We ran r2SCAN+rVV10 on Cu(110) [Fm3̄m] on top of Bi₂Sn₂O₇(110) [Fd3̄m] (remark: this method failed a lab check: work of separation) and found that its interface separation energy is 0.96 J m⁻². When TiGa₃(112) [I4/mmm] on top of Gd₂Ti₂O₇(100) [Fd3̄m] is calculated with r2SCAN+rVV10 (remark: this method failed a lab check: work of separation), the interface separation energy is 1.12 J m⁻².